Calculations on TiRhAl2 (P4/mmm) with PW91 yield a density of states within about 0.2 eV of the Fermi level of 0.755 states/eV per atom, a mean Fermi velocity of 3.648 10⁵ m/s, a Drude plasma energy (mean over directions) of 4.632 eV, a Drude plasma energy (in the basal plane) of 5.022 eV, a Drude plasma energy (along c) of 3.732 eV and a resistivity times mean free path, ρλ (mean over directions) of 10.33 10⁻¹⁶ Ω m².

With HSE, we obtain for ScGaN2 (P3m1) (on the lattice of ScInN2) a calculated smallest direct gap of 2.486 eV.

With GGA-PBEsol, we obtain for InGa2PBi2 (I-4m2, #119) a volume of 29.2 Å³ per atom.

With GFN1-xTB (tight binding), we obtain for Al2PAs (P3m1) (+3.6% biaxial strain in the (0001) plane) an energy relative to the unstrained cell of 23.56 meV/atom and a mean in-plane stress, positive in tension of 4.548 GPa.